Within r2SCAN, FeGa (space group Pm-3m) (remark: without LO-TO splitting) is found to have a maximum zone-center phonon frequency (no LO-TO splitting) of 241 1/cm.

Ga₃AlBAs₅ (space group R3m, rhombohedral) was studied in HSE06, where its calculated direct gap E_g,dir equals 0.776 eV.